Simulation summary

* Bi7Te in C2/m, no spin: r2SCAN+rVV10 mean atomic volume 35 Å³ per atom
* tetragonal CsZnInAs₂ in I4̄m2, no. 119: HSE06+D3 magnetic moment per atom 0.0 μB/atom